Task: estimate the r²SCAN+rVV10//rev-vdW-DF2 result for the formation of cyclo[CH(SiI)CHCHCHCH]* and I* from cyclo[CH(SiI2)CHCHCHCH]* on the Si termination of PtSi(011) (lattice constants b < a < c) (remark: not checked against measurements).
Answer: reaction energy (each species adsorbed separately) -0.41 eV

Task: estimate the r²SCAN result for a single oxygen vacancy near the interface between (100)-oriented orthorhombic HfO2 and the amorphous SiO2 beneath it (0.7 Å into the orthorhombic HfO2 from interface 1, total charge +1, reaction: H in the O vacancy → the vacancy + H on a nearby anion) (remark: one path at one site in one model; not checked against measurements).
Answer: forward barrier 3.20 eV, reverse barrier 0.36 eV and reaction energy (final less initial state) 2.84 eV

Task: estimate the HSE06 result for interstitial H near the interface of pseudomorphic Al0.5Ga0.5N on GaN(0001) (5.3 Å into the GaN from interface 1, the Ga face, (0001), of GaN against Al0.5Ga0.5N, bonded to 1 N at charge +1, bonded to 3 Ga at charge -1) (remark: one site in one model; one charge is only metastable; this method missed its lab check).
Answer: transition level above valence band of GaN (+1/0) 3.79 eV, transition level below conduction band of GaN (+1/0) -0.58 eV, transition level above valence band of Al0.5Ga0.5N (+1/0) 4.25 eV and transition level below conduction band of Al0.5Ga0.5N (+1/0) -0.10 eV

Q: What does LAK on r²SCAN geometries give for an O atom (bonded to 1 In, 1 Ga and 2 Zn; 3.43 Å from the defect) at interstitial H (charge +1; as a hydroxyl; nearest metals Zn at 2.3 Å, In at 2.4 Å, In at 2.5 Å, Zn at 2.6 Å and In at 3.0 Å) in amorphous In-Ga-Zn-O (In:Ga:Zn = 5:1:6) (remark: such values missed their lab check; a learned potential made the glass)?
A: The quadrupole coupling C_Q of ¹⁷O is 2.92 MHz.

Q: What does PBE0-D3(BJ) give for the gas-phase reaction Co(iPr-amd)3 + H2O → Co(OH)(iPr-amd)2 + HiPr-amd (iPr-amd: N,N'-diisopropylacetamidinato) (remark: not checked against measurements; the products need a change of spin; the barrier from the reactants' complex may be much higher)?
A: The activation enthalpy at 298 K (one step, from separated reactants) is 67.9 kJ/mol and the activation entropy at 298 K and 1 bar (one step, from separated reactants) is -155 J/(mol K).

Q: What does HSE06-D3//r²SCAN+rVV10 give for HCl/Ge(100)-(2×1)-Cl (one Cl bonded to each dimer atom) (molecularly adsorbed at 0.78 per nm²) (remark: not checked against measurements)?
A: The adsorption energy (negative if bound) is -0.16 eV.

Q: What does ωB97M-V//ωB97X-D3(BJ) give for the gas-phase reaction between SiH3N(CH3)2 and SiCl2 yielding the insertion product CH3N(CH3)SiH2SiHCl2?
A: The reaction enthalpy at 298 K is -128.2 kJ/mol, the Gibbs energy of reaction at 100 °C and 1 bar is -63.0 kJ/mol, the Gibbs energy of reaction at 200 °C and 1 bar is -44.5 kJ/mol, the Gibbs energy of reaction at 300 °C and 1 bar is -26.1 kJ/mol and the Gibbs energy of reaction at 400 °C and 1 bar is -7.8 kJ/mol.

Q: What does PBEsol on HSE06 geometries give for C on O's site in monoclinic HfO2 in P21/c (charge +1, spin 1/2, on the O site with 3 Hf at a mean 2.08 Å, about C1 symmetry, nucleus: C with 1 O at 1.46 Å and 2 Hf at 2.14 to 2.20 Å, part of the defect and with the most spin)?
A: The isotropic ¹³C hyperfine coupling a is 68.4 MHz, the axial ¹³C hyperfine coupling b (A∥ = a + 2b) is 58.5 MHz and the net spin on the atom (in its Voronoi cell) is 0.661 electrons.

Task: estimate the ωB97M-V//r²SCAN+rVV10 result for the etch step (*Si)3SiF + ClF(g) → (*Si)2SiF2 + *SiCl (ClF breaking the Si-Si back bond) on (111) surface of silicon with one F atop every top-layer Si atom (1.15 nm² surface cell) (remark: not checked against measurements).
Answer: adsorption energy before reaction (negative if bound) -0.14 eV

Q: What does PBEsol ΔSCF on r²SCAN+rVV10 geometries give for a surface N atom (bonded to 2 H, and to C of the adsorbate; donating an H bond to N; 0.8 Å above the adsorbate-free surface's top heavy atom) beside reacted CO (turned into CH2NO (with NH2 from the slab, on Si)) on β-Si3N4(0001) with 6.0 NH2 and 6.0 NH per nm² (coverage 0.67 per nm²) (remark: its lab check passed, but had no case like this; other products may be lower)?
A: The core-level N 1s binding energy (from the vacuum level of the adsorbate-free surface, calibrated to one measured line) is 403.46 eV and the core-level N 1s binding-energy shift (relative to the substrate's own line) is 2.90 eV.

Task: estimate the rev-vdW-DF2 result for IrF6* + B* → IrF5* + BF* on Ir(111) (remark: the saddle is only one stage's, and another may be higher; DFT didn't follow the whole path).
Answer: Ir-F distance in the transition state (breaking bond) 1.92 Å, F-B distance in the transition state (forming bond) 2.47 Å, magnitude of the transition state's imaginary frequency (rigid slab) 24 cm-1, net Bader charge on the adsorbate in the transition state -0.48 e and zero-point correction to the forward barrier 0.00 eV

Task: estimate the PBEsol (partly with r²SCAN force constants) + T-matrix and Boltzmann transport result for In_Be in wurtzite BeO in #186 (direction-averaged, q = +1, n_def = 1e20 cm⁻³, carrier-phonon scattering not included) (remark: the same calculation in r2SCAN missed its lab check on dopants that give free carriers; the defect's scattering is probably a little low; from a small supercell, whose images affect the defect strongly).
Answer: lattice thermal conductivity at 200 K 183 W/(m K), lattice thermal conductivity at 400 K 131 W/(m K) and lattice thermal conductivity at 600 K 95.5 W/(m K)

Q: What does PBEsol give for Si:Hf0.5Zr0.5O2, tetragonal P42/nmc, 3.12% cation-site substitution with 3.12% O-site vacancies that are not charge-compensated (fully relaxed Zr16Hf15SiO62 supercell, one special quasi-random structure) (remark: the same calculation in r2SCAN+rVV10 missed its lab check)?
A: The mean static permittivity (at fixed strain) is 47.5, the lowest principal static permittivity (at fixed strain) is 22.8, the middle principal static permittivity (at fixed strain) is 56.9 and the highest principal static permittivity (at fixed strain) is 62.8.

Task: estimate the PBE0-D3(BJ) result for the gas-phase reaction GeHEt3 → GeEt3 + H.
Answer: Ge-H distance to the leaving ligand in the reactant 1.543 Å, total Wiberg-Mayer bond order to the leaving ligand 0.93, relaxed force constant of the bond that breaks 250 N/m, Bader charge on the leaving ligand in the reactant -0.39 e and electronic dissociation energy to unrelaxed fragments 361 kJ/mol

Task: estimate the r²SCAN+rVV10 result for a surface Al atom (bonded to 6 Ru and Al, and to N and Si of the adsorbate; 0.2 Å above the adsorbate-free surface's top heavy atom) beside reacted SiH3(NEt2) (split into C4H11NSi (on Al and Ru) and 2 × H (on Ru)) on pristine RuAl (110) facet (adsorbed at a surface density of 1.00 × 10¹⁴ per cm²) (remark: other products may be lower).
Answer: shortest bond length Al-Ru 2.57 Å, longest bond length Al-Ru 2.69 Å, bond length Al-Al 2.97 Å, bond length Al-N (to the adsorbate) 2.15 Å and bond length Al-Si (to the adsorbate) 2.60 Å

Q: What does rev-vdW-DF2 give for CH3Cl on Al/Rh-terminated RhAl(110) (remark: this method missed its lab check)?
A: The adsorption energy (negative if bound) is -0.48 eV and the formation energy (against CH4(g), HCl(g) and H2(g)) is 0.37 eV.

Task: estimate the scalar-relativistic ωB97M-V result for the isolated neutral Be–Ti diatomic system (lowest-lying state found, measured from the free-atom dissociation limit) (remark: not checked against measurements).
Answer: interaction energy (0.07 Å apart) 11171.1 eV, interaction energy (0.1 Å apart) 6605.1 eV, interaction energy (0.125 Å apart) 4653.8 eV, interaction energy (0.15 Å apart) 3451.2 eV, interaction energy (0.2 Å apart) 2072.5 eV and interaction energy (0.25 Å apart) 1321.9 eV

Q: What does LAK give for antiperovskite La3AlC (after r2SCAN structural relaxation)?
A: The product ρλ of resistivity and mean free path (constant mean free path) is 44.9 ×10⁻¹⁶ Ω m².

Task: estimate the HSE06 result for B on Mg's site next to a vacancy of Mg in MgO in Fm-3m (in its lowest form at each charge) (remark: not checked against measurements).
Answer: lowest principal value of the elastic dipole (positive if it expands the crystal) (charge +1, Fermi level at the valence band top) 0.7 eV, middle principal value of the elastic dipole (positive if it expands the crystal) (charge +1, Fermi level at the valence band top) 4.9 eV and highest principal value of the elastic dipole (positive if it expands the crystal) (charge +1, Fermi level at the valence band top) 10.7 eV

Task: estimate the optB88-vdW//r²SCAN+rVV10 result for W(CO)6 adsorbed on a-Al2O3 with a surface OH coverage of 7.2 per nm² (1.11 nm² supercell) (remark: not checked against measurements; includes a surface proton's move; one patch of a glass that a learned potential made; the slab has a lower form).
Answer: molecular adsorption energy (negative if bound) -0.86 eV

Task: estimate the RPBE + defect scattering theory result for interstitial W in WSi2 in I4/mmm (remark: not checked against measurements; only the initial slope, as a whole at.% may add far less; a host atom left its site as it relaxed).
Answer: residual resistivity in the dilute limit (averaged over directions) 137 μΩ cm per at.%

Task: estimate the rev-vdW-DF2 result for the transition state for Cl penetration into the Cu(111) surface (2.0 Cl atoms/nm², between its most stable site on the surface and that 2.15 to 4.3 Å deep) (remark: a whole plane shifted sideways, so it may depend on the slab's size; the saddle leads to a state with a displaced host atom).
Answer: Bader charge of Cl -0.53 e

Task: estimate the ωB97M-V//ωB97X-D3(BJ) result for the TeO2⁺ + O dissociation pathway of isolated TeO3⁺ (remark: not checked against measurements; unsure, as CCSD(T) disagrees; spin-contaminated).
Answer: dissociation energy at 0 K 1.02 eV

Task: estimate the r²SCAN result for a Ga atom (neighbours O at 1.83, 1.83, 1.88 and 1.89 Å; nearest metal Zn at 2.79 Å; 4.19 Å from the defect) at an O vacancy (charge +1; the missing O was bonded to 2 In and 1 Ga; nearest metals Ga at 1.6 Å, In at 2.5 Å, In at 2.6 Å, Zn at 2.9 Å and Ga at 2.9 Å) in amorphous In-Ga-Zn-O (In:Ga:Zn = 2:3:1) (remark: not checked against measurements; a learned potential made the glass; this method's Ga and In couplings were 30 to 70% too small in two measured radicals; the isotropic part lacks core polarization; this form is never the stable one in HSE06).
Answer: isotropic ⁶⁹Ga hyperfine coupling 123 MHz, principal ⁶⁹Ga hyperfine value (smallest in size) 119 MHz, principal ⁶⁹Ga hyperfine value (middle in size) 119 MHz and principal ⁶⁹Ga hyperfine value (largest in size) 132 MHz